Calculated properties

| crystal | case | functional | remark | quadrupole coupling C_Q of ⁶⁷Zn [MHz] | field-gradient asymmetry η |
|---|---|---|---|---|---|
| InGaZnO<sub>4</sub> (amorphous, quench rate = 270 K/ps) | Zn atom (bonded to 4 O; 3.65 Å from the defect) at interstitial H (charge -1; as a hydroxyl; nearest metals Zn at 2.4 Å, Ga at 2.4 Å, Ga at 2.5 Å, In at 2.7 Å and Zn at 2.7 Å) | r2SCAN | such values missed their lab check; a learned potential made the glass; the structure isn't a minimum in HSE06; it may ionize in a larger cell; metals trap two of the electrons, and in HSE06 such forms are almost never as stable as charge +1 | 21.4 | 0.52 |